## a-Si2N2O, one H2O molecule, at one cell's bottleneck, in a ring of 7 Si, 6 N and 1 O atoms, centred 0.96 Å from the nearest atom of the undisturbed glass, closest contact H to O 1.38 Å, at the transition state
r2SCAN+rVV10 results
remark: a learned potential made the glass; for the intact gas, which may also react with the glass
harmonic wavenumber of the guest with the glass held still (7th highest mode): 620 cm-1
harmonic wavenumber of the guest with the glass held still (8th highest mode): 390 cm-1

## W(110) (clean surface), reaction Hhfac → hfac* + H* (by O-H scission; Hhfac = hexafluoroacetylacetone (enol)), 1.13 nm² cell
r2SCAN+rVV10 results
O-H distance at the transition state (a bond that the reaction breaks): 1.18 Å
lower bound on the transition state's imaginary frequency: 1466 cm-1
zero-point correction to the transition-state energy (relative to the separated reactants): -0.24 eV

## gas-phase reaction CoCp(CO) + Si(NH2)4 → CoH(NHSi(NH2)3)Cp(CO), second reactant: a molecular model of an amino group; surface modeled: silicon nitride
ωB97X-D3(BJ) results
Hirshfeld charge on the Co in the product: 0.10 e

## 4H-SiC, S atom occupying a C lattice site, 4H polytype, hexagonal (h) C site, charge +2, no free-carrier scattering, 1e20 defects/cm³, 300 K, relaxation-time approximation
r2SCAN + T-matrix and Boltzmann transport results
remark: this method missed its lab check on dopants that give free carriers; the defect's scattering is probably a little low
phonon frequency (below which 50% of the heat is carried): 3.8 THz
phonon mean free path (below which 50% of the heat is carried): 1000 nm